DFT results

hexagonal GeSb4Te7 [P-3m1], Mn substituting for Ge, 1 in 4 by HSE06 (remark: doubtful: it includes the strain energy of another functional's geometry) → ΔE_sub -1.3 eV
GaNa5Ge2 [P21/m], cadmium substitutional on gallium, 1 out of 4 by r2SCAN → ΔE_sub 0.8 eV
SnGa2Ti5 [Fmmm], antimony substitutional on tin, 1 out of 4 by r2SCAN-L (remark: doubtful: it includes the strain energy of another functional's geometry) → ΔE_sub -0.7 eV
zinc-blende indium(III) nitride, niobium substitutional on indium, 1 out of 16 by LDA (remark: doubtful: it includes the strain energy of another functional's geometry) → ΔE_sub -1.3 eV